Computed values

ternary skutterudite Ge3Ir2Se3 [R-3] | r2SCAN with the gap of HSE06, with independent particles | Im(ñ) of the film at 365 nm: 1.71 | film RI at 365 nm: 4.62
SrHg3Ti4O12 [R-3] | r2SCAN meta-GGA | heat of formation: -2.5 eV per atom
Cs2Mo2O7 [Cc] | r2SCAN+U | magnetic moment: 0.0 μB per atom
PdPt2Zr [Cmcm] | r2SCAN meta-GGA | heat of formation: -1.0 eV per atom